[r2SCAN+rVV10] NbI4 (space group Cmc21): ΔHf = -0.57 eV per atom; vs lab value: formation enthalpy = -260 kJ/mol
[r2SCAN meta-GGA] Hf2FeIn (space group P4/mmm): ΔHf = -0.19 eV per atom
[r2SCAN meta-GGA] ScNiB4 (space group Pbam): ΔHf = -0.60 eV per atom
[r2SCAN+rVV10] Tl3NpS3 (space group P21/m): ΔHf = -1.01 eV per atom
[r2SCAN meta-GGA] Li6Ge2O7 (space group P21/c): ΔHf = -2.14 eV per atom
[r2SCAN meta-GGA] Sr4AlSi3 (space group Pmm2): ΔHf = -0.48 eV per atom
[r2SCAN meta-GGA] HfTi5C5 (space group C2/m): ΔHf = -0.92 eV per atom
[r2SCAN+rVV10] HfGeBr6 (space group C2/m): ΔHf = -1.17 eV per atom
[r2SCAN+rVV10] Y5Co2Te2 (space group Cmcm): ΔHf = -0.79 eV per atom
[r2SCAN meta-GGA] WMoRhPt (space group Pmmm): ΔHf = -0.23 eV per atom
[r2SCAN meta-GGA] BaMg2PtGa (space group P4/mmm): ΔHf = -0.56 eV per atom
[r2SCAN meta-GGA] CsLuTe3O8 (space group R-3): ΔHf = -1.80 eV per atom
[r2SCAN+rVV10] CsYSn2Cl8 (space group P-1): ΔHf = -1.87 eV per atom
[r2SCAN meta-GGA] SrMg2Cu2 (space group I4/mmm): ΔHf = -0.05 eV per atom
[r2SCAN+rVV10] CsAgS (space group Cmcm): ΔHf = -0.81 eV per atom
[r2SCAN meta-GGA] Ba2Sr3Pd (space group Immm): ΔHf = -0.22 eV per atom
[r2SCAN meta-GGA] ZrTi2Ni2Pd2As4 (space group Pm): ΔHf = -0.78 eV per atom
[r2SCAN meta-GGA] Sc4SiTe3 (space group I4/mmm): ΔHf = -1.19 eV per atom
[r2SCAN meta-GGA] AcH3F6 (space group R3m): ΔHf = -2.79 eV per atom
[r2SCAN+rVV10] LiAgPuBr6 (space group P-31c): ΔHf = -1.36 eV per atom
[r2SCAN+rVV10] Ba2AlCrTe5 (space group Cmc21): ΔHf = -1.19 eV per atom
[r2SCAN meta-GGA] Hf2Zr4Ga3C3 (space group C2/c): ΔHf = -0.84 eV per atom
[r2SCAN meta-GGA] WPt5Cu4 (space group P4/mmm): ΔHf = -0.20 eV per atom
[r2SCAN+rVV10] Cs3Sc2Br9 (space group P63/mmc): ΔHf = -2.08 eV per atom
[r2SCAN meta-GGA] Mn2Rh3Zn (space group Cmmm): ΔHf = -0.44 eV per atom
[r2SCAN meta-GGA] Ca2AgZn (space group Amm2): ΔHf = -0.28 eV per atom
[r2SCAN+rVV10] C18H18Br2O10 (space group P-1): ΔHf = -0.45 eV per atom
[r2SCAN+U] PbCo2(HPO4)(PO4)(OH)·H2O (space group P21/m): ΔHf = -1.78 eV per atom
[r2SCAN meta-GGA] LaMn2GeP (space group I4mm): ΔHf = -0.82 eV per atom
[r2SCAN meta-GGA] Cm(HF)(BF4)2F (space group P21/m): ΔHf = -3.22 eV per atom
[r2SCAN meta-GGA] Sc8IrIn3 (space group P63mc): ΔHf = -0.59 eV per atom
[r2SCAN+rVV10] HgTcF6 (space group C2/m): ΔHf = -2.13 eV per atom